Computed values

formula & space group & functional & DOS within ~0.4 eV of EF [states/eV per atom] & G_VRH [GPa] & Young's modulus (Voigt–Reuss–Hill average) [GPa] & maximum zone-centre vibrational frequency of the computational cell [cm⁻¹] & ν_VRH & longitudinal sound velocity vl (polycrystalline) [km/s] \\
\hline
ordered Ba0.5Sr0.5IrGe3 & Amm2 & DFT-HSE06 & 0.318 & 49.20 & 125.5 & 244.2 & 0.276 & 4.346 \\